Computed values

Within HISS, an O vacancy in amorphous In-Zn oxide (In:Zn = 5:1) (remark: a learned potential made the glass; not checked against measurements) is found to have a standard deviation over samples of the long-range migration barrier from the deepest site (charge +2) of 0.34 eV.
Within B2GP-PLYP-D3(BJ)//ωB97X-D3(BJ), the gas-phase dissociative electron attachment e⁻ + Ge(SH)4 → Ge(SH)3 + SH⁻ (remark: not checked against measurements) is found to have a thermochemical threshold energy at 0 K of 0.89 eV.